First-principles data

compound, case, theory, remark, Fermi level position above the Si0.75Ge0.25 VBM where the stable charge state changes between +2 and +1 [eV], Fermi level position above the Si0.75Ge0.25 VBM where the stable charge state changes between +1 and 0 [eV]
Si vacancy near the SiO2/Si0.75Ge0.25(110) interface (Si0.75Ge0.25 strained to Si), "8.7 Å into the Si0.75Ge0.25 from interface 1, at a site bonded to 4 Si", TASK, one site in one model; one charge is only metastable; a nearby site is lower; a lower state of another sort isn't counted; not converged with the cell's size; the same calculation in HSE06 missed its lab check, -0.57, -0.40